According to DFT-r2SCAN, Sb replacing Si at the Σ11 (113)[1-10] STGB in fluorite-structure NiSi2 (substituting on the most open Si site, one solute atom per 0.72 nm²) (remark: not checked against measurements) has a segregation energy from a substitutional site in bulk NiSi2 (negative if bound) of -0.85 eV.